Formula & Space group & System & Method & Remark & Result & experiment \\
\hline
Ir2Sn2SeS & Pc & +2.4% biaxial strain in the (010) plane, other dimensions held & SCAN+rVV10 & - & calculated E$_{g}$ 0.59 eV & - \\
K$_{3}$CsCl$_{8}$F$_{4}$ & I4/mmm & - & LAK & doubtful: it includes the strain energy of another functional's geometry & E$_{f}$ -1.60 eV atom⁻¹ & - \\
CdS & P63mc & started as P63mc & PBEsol & doubtful & direction-averaged optical dielectric constant 6.376; n$_{∞}$ (orientational average) 2.525 & CdS (greenockite, P63mc): refractive index = 2.506 (at 589 nm, anisotropic crystal); CdS (wurtzite, P63mc): electronic permittivity = 5.4 \\
Cu$_{5}$NiPt$_{4}$ & P4/mmm & -1% biaxial strain in the (001) plane & PET-OMat-S (machine-learned potential) & - & strain energy per atom 1.046 meV per atom; mean in-plane normal stress in the tension-positive convention -1.254 GPa & - \\